Within harmonic transition-state theory on RPBE//rev-vdW-DF2, the reaction HCOOH* → CHOH* + O* on Mo(110) precovered with 10.7 O per nm² (1.12 nm² cell) (remark: the layer has a lower arrangement that the search missed; the barrier may be far too high, as the path may not begin at the reactant's lowest pose; counts from the reactant's rearranged layer; the top may be too high, as its layer is in a higher form than the reactant's; any barrier to entering the layer is left out) is found to have a log10 γ (reaction probability per gas-phase collision with the surface, no blocking by the layer, 300 °C) of -16.2.
Within harmonic transition-state theory on RPBE//rev-vdW-DF2, NH3(ads) → NH2(ads) + H(ads) on acetylacetonate-covered Ir(111) (1.9 ligands/nm²) (1.61 nm² cell, acac: acetylacetonate) (remark: any barrier to entering the layer is left out) is found to have a log10 γ (reaction probability per gas-phase collision with the surface, no blocking by the layer, 300 °C) of -9.0.
the reaction Rh(C2H4)2(Cp)* → Rh(C2H4)(Cp)* + C2H4* on Rh(111) precovered with 5.1 H per nm² (1.57 nm² cell) was studied in harmonic transition-state theory on optB88-vdW//rev-vdW-DF2 (remark: the same calculation in rev-vdW-DF2 missed its lab check on clean surfaces' barriers; a lower path, on which other bonds change too, may exist; any barrier to entering the layer is left out; only an estimate, as no saddle converged; may be too fast, as any rise to the separated fragments isn't counted), where its log10 γ (reaction probability per gas-phase collision with the surface, no blocking by the layer, 300 °C) equals -0.1.
the reaction AlH3(N(CH3)3)* → AlH2(N(CH3)3)* + H* on Al-terminated θ-CuAl2(001) precovered with 2.2 dmap per nm² (1.83 nm² cell, dmap: 1-dimethylamino-2-propoxide) was studied in harmonic transition-state theory on rev-vdW-DF2 (remark: this method missed its lab check on clean surfaces' barriers; the saddle has no imaginary mode on a rigid slab; the surface itself rearranges; may be too fast, as any rise to the separated fragments isn't counted), where its log10 γ (reaction probability per gas-phase collision with the surface, no blocking by the layer, 300 °C) equals -1.9.
Within harmonic transition-state theory on RPBE//rev-vdW-DF2, the reaction O2* → 2 O* on Ru(0001) precovered with 2.9 tmm per nm² (1.02 nm² cell, tmm: trimethylenemethane) (remark: any barrier to entering the layer is left out; no saddle, as the path falls straight to the products) is found to have a log10 γ (reaction probability per gas-phase collision with the surface, no blocking by the layer, 300 °C) of 0.0.
the reaction Si2H6* → 2 SiH3* on Si-terminated tetragonal MoSi2(112) precovered with 7.3 O per nm² (1.24 nm² cell) was studied in harmonic transition-state theory on r2SCAN+rVV10//rev-vdW-DF2 (remark: the same calculation in rev-vdW-DF2 missed its lab check on clean surfaces' barriers; the layer has a lower arrangement that the search missed; the surface itself rearranges; counts from the reactant's rearranged layer; may include a further rebuilding of the surface; any barrier to entering the layer is left out; DFT didn't follow the whole path), where its log10 γ (reaction probability per gas-phase collision with the surface, no blocking by the layer, 300 °C) equals -3.7.
Within harmonic transition-state theory on optB88-vdW//rev-vdW-DF2, ScCl3* → ScCl2* + Cl* on Sc-precovered Al/Sc-terminated Al3Sc(111) (10.3 Sc/nm²) (1.16 nm² cell) (remark: the same calculation in rev-vdW-DF2 missed its lab check on clean surfaces' barriers; may be too fast, as any rise to the separated fragments isn't counted) is found to have a log10 of the reaction probability per incident gas molecule at 300 °C of 0.0.
the reaction O2* → 2 O* on Al-terminated RuAl(100) precovered with 16.7 O per nm² (1.07 nm² cell) was studied in harmonic transition-state theory on optB88-vdW//rev-vdW-DF2 (remark: the same calculation in rev-vdW-DF2 missed its lab check on clean surfaces' barriers; the layer has a lower arrangement that the search missed; the barrier may be too high, as the path starts above the reactants' lowest state; the surface itself rearranges; counts from the reactant's rearranged layer; the top may be too high, as its layer is in a higher form than the reactant's; any barrier to entering the layer is left out; no saddle was found on the path), where its log10 γ (reaction probability per gas-phase collision with the surface, no blocking by the layer, 300 °C) equals 0.0.